Computed values

compound & case & functional & remark & alloy formation energy referenced to the corresponding Nb$_2$SeTe$_3$ and Nb$_2$STe$_3$ sheets [meV/atom] \\
\hline
Nb4SeSTe6 & sheet & r2SCAN & doubtful: it includes the strain energy of another functional's geometry & -0.478 \\